{"compound": "monoclinic MgWO4 (010) on a monoclinic ScTaO4 (010) substrate", "method": "r²SCAN+rVV10", "interfacial work of separation [J/m^2]": 1.99, "minimum distance across the interface d_min [Å]": 2.09, "interface dipole potential step ΔV [eV]": -0.414}
{"compound": "monoclinic HgCdO2 (11-1) on a monoclinic InNbO4 (11-1) substrate", "method": "r²SCAN+rVV10", "interfacial work of separation [J/m^2]": 1.44, "minimum distance across the interface d_min [Å]": 2.12, "interface dipole potential step ΔV [eV]": -1.54}
{"compound": "P63mc GaN(11-20) on Cmcm Ta3N5(110)", "method": "r²SCAN+rVV10", "interfacial work of separation [J/m^2]": 1.67, "minimum distance across the interface d_min [Å]": 1.93, "interface dipole potential step ΔV [eV]": 0.542}
{"compound": "cubic CoSi2 (111) on a cubic Co2MnSi (211) substrate, fit 3", "method": "r²SCAN+rVV10", "interfacial work of separation [J/m^2]": 3.32, "minimum distance across the interface d_min [Å]": 2.28, "contact potential difference [eV]": 0.899}